First-principles data

crystal & case & theory & remark & transition level above valence band of amorphous La2O3 (+1/-1) [eV] \\
\hline
an O vacancy with added H near the interface of amorphous La2O3 on amorphous SiO2 & 0.3 Å into the amorphous SiO2 from interface 1 & DFT (r2SCAN) & one site in one model; includes a wider rearrangement of the stack; its depth differs with its charge; the same calculation in HSE06 missed its lab check & 3.25 \\